* amorphous SiO2 surface at a coverage of 4.1 Si-CH3 groups per nm², O atom (in O4Ru; bonded to Ru, and to C of the surface) of reacted RuO4 (turned into CH3O4Ru (with CH3 from the slab, on Si)), at a coverage of 0.69/nm²: r2SCAN ΔSCF on r2SCAN+rVV10 geometries (remark: not checked against measurements; one small patch, and a learned potential made the glass; other products may be lower) initial-state part of the O 1s shift (relative to O bonded to Ru in gaseous RuO4) -1.34 eV